According to hybrid DFT (HSE06), RbAs (Cmcm, no. 63) (cell parameters taken from CsAs) (remark: doubtful) has a mean Fermi velocity ⟨v_F⟩ of 4.947 10⁵ m/s.

At the GAM level, CuSi (Immm, no. 71) (external pressure of 10 GPa) (remark: doubtful) shows a mean Fermi velocity ⟨v_F⟩ of 8.060 10⁵ m/s.

According to DFT-PBEsol, MgCdZn2 (I4/mmm) (remark: doubtful) has a mean Fermi velocity ⟨v_F⟩ of 11.62 10⁵ m/s.

According to DFT-PBEsol, CdSn (Pm-3m, no. 221) (remark: doubtful) has a mean Fermi velocity ⟨v_F⟩ of 12.53 10⁵ m/s.

According to DFT-PBEsol, Mn2FePb (P4/mmm, no. 123) has a mean Fermi velocity ⟨v_F⟩ of 1.814 10⁵ m/s, a spin polarization around the Fermi energy of -26.49 %, a G_Hill of 58.37 GPa, a VRH-averaged elastic modulus E of 147.3 GPa, a C11 of 149.3 GPa and a C12 of 46.97 GPa.

At the LAK level, AuIn2 (P4/mmm, no. 123) (remark: doubtful) shows a mean Fermi velocity ⟨v_F⟩ of 9.878 10⁵ m/s.

According to DFT-PBEsol, ordered PtGe0.5Si0.5 (Cm, no. 8) (remark: doubtful) has a mean Fermi velocity ⟨v_F⟩ of 10.49 10⁵ m/s.

According to rev-vdW-DF2, WTa2Pt (P4/mmm, no. 123) (cell parameters taken from WMo2Pt) (remark: doubtful) has a mean Fermi velocity ⟨v_F⟩ of 4.484 10⁵ m/s.

At the HISS level, Mg2LiNi (P4/mmm, no. 123) (remark: doubtful) shows a mean Fermi velocity ⟨v_F⟩ of 7.146 10⁵ m/s.

At the r2SCAN-L level, ordered MgGe0.5Si0.5 (Amm2, no. 38) (remark: doubtful) shows a mean Fermi velocity ⟨v_F⟩ of 6.990 10⁵ m/s.

According to revTPSS, SrLa (P4/nmm) (remark: doubtful) has a mean Fermi velocity ⟨v_F⟩ of 1.780 10⁵ m/s.

At the DFT-PBEsol level, VPt3 (Pm-3m, no. 221) (+2% strain applied along the [111] axis) (remark: doubtful) shows a mean Fermi velocity ⟨v_F⟩ of 2.480 10⁵ m/s.